Calculated properties

We ran r²SCAN, from the Fermi surface on intermetallic U2Al in #191 and found that its ⟨ħω_p⟩ is 4.70 eV. When intermetallic HfIr2 in #141 is calculated with r²SCAN, from the Fermi surface, the ⟨ħω_p⟩ is 4.77 eV. When intermetallic Ta2OsAl3 in #194 is calculated with r²SCAN, from the Fermi surface, the ⟨ħω_p⟩ is 3.49 eV. We ran r²SCAN, from the Fermi surface on W3Al2GeSi3 in #5 and found that its ⟨ħω_p⟩ is 2.83 eV.